Computed values

According to PET-OMat-S (machine-learned potential), CdZn2Fe9 [Cmmm, #65] has an incompressibility of 171 GPa. At the PET-OMat-S (machine-learned potential) level, BeCdHg2Te4 [I-4] shows a Hill-averaged shear modulus GH of 17.16 GPa, a Young's modulus (Voigt–Reuss–Hill average) of 44.76 GPa, a highest phonon frequency at q = 0 for the cell used in the calculation of 405.6 cm^-1, an alloy formation enthalpy from the I-42m parent compounds BeCd3Te4 and BeHg3Te4 of 1.437 meV/atom, a νH of 0.304 and a polycrystalline longitudinal sound velocity of 3.040 km/s.